Computed values

compound & symmetry & case & functional & remark & result \\
\hline
ZrSn4S7Se3 & P3m1 & neutral selenium-on-tin antisite defect (SeSn) (site 1 of 4), 45-atom cell, from the pure elements & DFT (LDA) & doubtful: it includes the strain energy of another functional's geometry & formation energy E_f 1.90 eV \\
Ca3SiO & Imma & indium replacing calcium (InCa) (11-fold site), 1 in 18 & DFT-r2SCAN & - & maximum atom-resolved spin moment 0.112 μB \\
intermetallic TaTiMo2Al12 & I4/mmm & neutral vacant molybdenum site (VMo), 32-atom cell, from the pure elements & PET-OMat-S (machine-learned potential) & - & formation energy E_f 1.34 eV \\
intermetallic LaAgPb & P63mc & - & DFT-r2SCAN & - & heat of formation -0.63 eV per atom \\
InBi2Se4 (indium bismuth selenide) & R-3m & two-dimensional crystal, 2 layers & r2SCAN+D3(BJ) & - & average nearest-neighbor distance 2.864 Å; geometric thickness (center to center of the outermost atoms) 23.33 Å; mean interlayer spacing ⟨d⟩ 13.02 Å \\
CBiO3 & R-3m & two-dimensional crystal, 2 layers & r2SCAN+D3(BJ) & - & CBM depth below vacuum 2.96 eV \\
intermetallic FeCo2PtNi4 & Pmmm & neutral vacant cobalt site (VCo), 32-atom cell, from the pure elements & DFT-r2SCAN & - & formation energy E_f 1.50 eV \\
(11-20)-oriented CaHSBr surface & P63mc & 10.8 Å film & DFT-PBEsol & - & surface energy γ 0.33 J m-2 \\